First-principles data

sapphire (alumina), point defect C_{Al}, charge +3, C1 but nearly C3 symmetry, local vibrational mode: the 2nd highest of 3 | DFT-r2SCAN (remark: its lab check passed, but had no case like this) | ν_harm 1383 cm-1 | harmonic frequency with ¹³C substituted for ¹²C at the defect C atom 1343 cm-1 | harmonic frequency ω with an O atom 1.30 Å away from the defect's C labeled as ¹⁸O instead of ¹⁶O 1373 cm-1
zinc-blende Ge0.5Si0.5 in F-43m, #216, point defect Ba_{Si} | r2SCAN with HSE06 band edges (remark: not converged with the cell's size) | ZPL position for hole capture by a center of charge -1 0.75 eV
amorphous In-Ga-Zn oxide (In:Ga:Zn = 5:1:3), O atom (neighbours Ga at 1.85 Å (which has 4 O), In at 2.06 Å (4 O), In at 2.14 Å (5 O); 2.52 Å from the defect) at an O vacancy (charge 0; the missing O was bonded to 4 In; nearest metals In at 1.8 Å, In at 2.2 Å, In at 2.3 Å, In at 2.5 Å and In at 3.7 Å) | LAK on r2SCAN geometries (remark: such values missed their lab check; a learned potential made the glass) | ¹⁷O quadrupolar coupling constant C_Q 5.84 MHz | electric field gradient asymmetry parameter 0.33
P at the Σ7(321)[-111] symmetric tilt GB in fcc Rh, interstitial, 1.23 solute atoms per nm² | LAK + Landauer transport (remark: the same calculation in r2SCAN missed its lab check on pure metals' clean boundaries; may not be converged) | ΔRA relative to the clean boundary -0.016 fΩ m² | AR 0.479 fΩ m² | average probability of electron reflection 52.7 % | Landauer conductance per unit area 1.101 ×10¹⁵ S/m²